Computed values

A (11-20) slab of WMoC [No. 156] (4.6 Å film) was studied in DFT (PBEsol), where its theoretical electronic band gap equals 0.00 eV. Within optB88-vdW, Hf substituting for Ta in K3TaO8 [I-42m] (1 in 4) is found to have a total magnetic moment per cell of 1 μ_B and a largest local spin magnetic moment μ_spin of 0.117 μ_B. RbGaF4 [No. 119] was studied in PET-MAD-S 1.6 (machine-learned potential), where its formation energy per atom equals -2.93 eV atom⁻¹. A (110) slab of Pb5S2Se3 [No. 12] (4.1 Å film) was studied in DFT (PBE), where its electron affinity (EA) equals 3.79 eV.